Calculated properties

[r2SCAN] (336̄2)[11̄00] symmetrical tilt boundary in hexagonal close-packed ruthenium: shortest Ru-Ru contact = 2.44 angstrom